First-principles data

| formula | symmetry | case | functional | remark | Seebeck coefficient at 900 K and a carrier concentration of 1e+18 cm⁻³ [uV/K] | Seebeck coefficient at 900 K and a carrier concentration of 1e+19 cm⁻³ [uV/K] | Seebeck coefficient at 900 K and a carrier concentration of 1e+20 cm⁻³ [uV/K] | Seebeck coefficient at 900 K and a carrier concentration of 1e+21 cm⁻³ [uV/K] |
|---|---|---|---|---|---|---|---|---|
| Na3BeAlSi2O8 | P21212 | holes | r²SCAN with spin–orbit coupling | - | 831 | 632 | 433 | 230 |
| F₁₀SrZr₂ | No. 15 | valence-band holes | r²SCAN with spin–orbit coupling | The holes are so heavy that they may hop rather than move in bands, which the calculation assumes | 845 | 647 | 448 | 248 |